Simulation summary

K2MgGeS4 (space group I-42m) | DFT-r2SCAN (remark: doubtful) | reciprocal of the direction-averaged inverse hole effective mass: 1.488 m_e